Simulation summary

CsCl-type HgMn (Pm-3m), uniaxially strained by -1% along [001] / PBEsol / density ρ 12.55 g/cc / mean nearest-neighbour (NN) spacing 2.800 Å / minimum distance from Mn to its nearest neighbors 2.800 Å / distance from manganese to the furthest atom in its first coordination sphere 2.800 Å / mean ε_trans 0.510 %
ZnSe / PBEsol / density ρ 5.374 g/cc / mean nearest-neighbour (NN) spacing 2.438 Å / cell parameter a 5.630 Å / average of the 4 shortest interatomic distances from the Se site 2.438 Å [experiment: density = 5.26 g/cm³ (theoretical density), a = 5.67 Å (298 K)]